TaNiPd₄Au₄(010) surface (Cmmm), spin-unpolarized
functional: PBEsol
surface energy σ: 1.03 J m⁻²

V₂Re(211) surface (I4/mmm)
functional: LDA
surface energy σ: 3.91 J m⁻²

Mg4CdTe5 (I-4), (211) surface
functional: r2SCAN+rVV10
surface energy σ: 0.59 J m⁻²

CsNa₂VS₄(101) surface (I4̄2m)
functional: r2SCAN
surface energy σ: 0.23 J m⁻²

PbGe₅₁(101̄1) surface (R3)
functional: r2SCAN
remark: may be polar
surface energy σ: 1.14 J m⁻²

CsCuAu₄(221) surface (Cmmm)
functional: r2SCAN
surface energy σ: 0.57 J m⁻²

LaAcCoAlO6 (P4/nmm), (112) surface, no spin
functional: r2SCAN
surface energy σ: 1.88 J m⁻²

P4S3I2 (Pnma), (010) surface
functional: r2SCAN+rVV10
surface energy σ: 0.16 J m⁻²